Crystal; Symmetry; System; Theory; Remark; Result
zincblende ZnTe; -; Au interstitial; DD-RSH-CAM; "a lower state may be missing; spin-orbit coupling matters here, and is left out; less sure for a partly filled d or f shell; a charge may not be stable; this method missed its lab check"; "transition level above valence band (+1/0) 1.98 eV; transition level below conduction band (+1/0) 0.82 eV; transition level above valence band (0/-1) 2.16 eV; transition level below conduction band (0/-1) 0.65 eV"
α-Al2O3; -; complex of Zr at the Al position and Ca at the Al position, in its lowest form at each charge; r2SCAN; not checked against measurements; "transition level above valence band (0/-1) 5.79 eV; pressure coefficient of the transition level's height above the valence band (0/-1) 15 meV/GPa; pressure coefficient of the transition level's depth below the conduction band (0/-1) 35 meV/GPa"
beta-Ga2O3; C2/m; Li on Ga's site next to interstitial H, on the Ga site with 4 O neighbours at a mean 1.84 Å, net spin 1 μB at charge 0 and 0 μB at charge -1; HISS; this method missed its lab check; "transition level above valence band (0/-1) 1.95 eV; transition level below conduction band (0/-1) 3.44 eV"
ceria (CeO2); Fm-3m; Au on Ce's site; HSE06; "spin-orbit coupling matters here, and is left out; less sure for a partly filled d or f shell; r2SCAN misplaces the host's 4f levels; the host's gap may be too narrow"; "transition level above valence band (+1/-1) 1.03 eV; transition level below conduction band (+1/-1) 2.59 eV"
zincblende GaP; F-43m, cubic; complex of a P vacancy and Te at the P position, in its lowest form at each charge; DD-r2SCAN; not checked against measurements; "transition level above valence band (+2/0) 0.81 eV; pressure coefficient of the transition level's height above the valence band (+2/0) -50 meV/GPa; pressure coefficient of the transition level's depth below the conduction band (+2/0) 33 meV/GPa"
ordered AlSb0.125As0.875; F-43m, cubic; Si at the As position, an ordered alloy, on the 4b site with 4 Al neighbours at a mean 2.48 Å; r2SCAN with HSE06 band edges + a hydrogenic model with r2SCAN's band mass; this method missed its lab check; "transition level above valence band (0/-1) 0.08 eV; transition level below conduction band (0/-1) 1.57 eV"
zincblende InP; F-43m, cubic; In-on-P antisite, net spin 3 μB at charge +1 and 2 μB at charge 0; HSE06; -; "transition level above valence band (+1/0) 0.68 eV; transition level below conduction band (+1/0) 0.67 eV"
zincblende GaSb; F-43m, cubic; Pt at the Ga position; r2SCAN+rVV10 with HSE06 band edges; "an unsure finite-size correction; spin-orbit coupling matters here, and is left out; less sure for a partly filled d or f shell; a charge may not be stable"; "transition level above valence band (-1/-2) 0.79 eV; transition level below conduction band (-1/-2) 0.09 eV"